Computed values

r2SCAN gives arsenic on the gallium site near the Al2O3/arsenic-terminated GaAs(001) interface (5.2 Å into the GaAs from interface 2, the lower As-terminated (001) face of GaAs against Al2O3, at a site bonded to 4 As) (remark: one site in one model; shallow levels aren't counted) a q(EF = E_VBM), GaAs of 2 e and a q(EF = E_CBM), GaAs of 0.00 e.

HSE06 gives interstitial H near the interface of HfO2 on Ga-terminated GaAs(001) (0.1 Å into the amorphous HfO2 from interface 2, the lower cation-terminated (001) face of GaAs against HfO2, bonded to 1 O at charge +1, bonded to 1 Ga + 1 Hf at charge -1) (remark: one site in one model; shallow levels aren't counted) a q(EF = E_VBM), GaAs of 1 e and a q(EF = E_CBM), GaAs of -1 e.